We ran HSE06 on MgScNO [Pbcm] and found that its calculated E_gap is 2.74 eV. We ran rVV10 on InSnCrH₆ [#187] and found that its calculated E_gap is 0.00 eV.